Computed values

[LDA] CdIn2Se2Te2 in C2, +1.5% uniaxial strain along [100]: directional harmonic mean hole mass ⟨1/mh*⟩⁻¹ = 0.141 m_0, strain energy Es = 1.127 meV per atom, uniaxial stress (+ tensile, − compressive) = 0.812 GPa
[r2SCAN] ordered Ge0.125Si0.875C in Cm: directional harmonic mean hole mass ⟨1/mh*⟩⁻¹ = 0.704 m_0
[PBEsol] Al3BP4 in R3m, on the lattice of Al3BAs4: directional harmonic mean hole mass ⟨1/mh*⟩⁻¹ = 0.285 m_0
[PBEsol] beta-iron tetraphosphide in C2/c, -4.5% biaxial strain parallel to (001): directional harmonic mean hole mass ⟨1/mh*⟩⁻¹ = 2.241 m_0, ⟨σ∥⟩ (tension positive) = -23.20 GPa
[PBEsol] hafnium(IV) oxide (HfO2) in Pca2_1, uniaxial [100] strain of -1%: directional harmonic mean hole mass ⟨1/mh*⟩⁻¹ = 1.871 m_0, strain energy Es = 1.245 meV per atom, uniaxial stress (+ tensile, − compressive) = -3.426 GPa
[PBEsol] Ba2O6TiZr in P4/mmm, sheared by +1.5% between the [001] and [100] axes (remark: doubtful): directional harmonic mean hole mass ⟨1/mh*⟩⁻¹ = 1.265 m_0
[PBE+D3(BJ)] ordered AlSe0.5S0.5 in R3m, same cell size and shape as Ga2SeS: directional harmonic mean hole mass ⟨1/mh*⟩⁻¹ = 0.453 m_0
[PBEsol+D3(BJ)] NaLiSiH6 in F-43m: directional harmonic mean hole mass ⟨1/mh*⟩⁻¹ = 0.611 m_0, Voigt–Reuss–Hill shear modulus = 25.89 GPa, VRH Young's modulus = 62.91 GPa, single-crystal elastic constant C11 = 76.21 GPa, single-crystal elastic constant C12 = 17.04 GPa